Q: What does r2SCAN+rVV10 give for tetragonal TlAuF₄ (#140)?
A: The B_0 is 30 GPa.

Q: What does DFT (PBE) give for CsCl-type LaZn?
A: The B_0 is 47 GPa.

Q: What does r2SCAN meta-GGA give for hexagonal TlNi₂SbTe₂ (#194)?
A: The B_0 is 49 GPa.

Q: What does r2SCAN meta-GGA give for YAuIn (P-62m) (no spin)?
A: The B_0 is 93 GPa.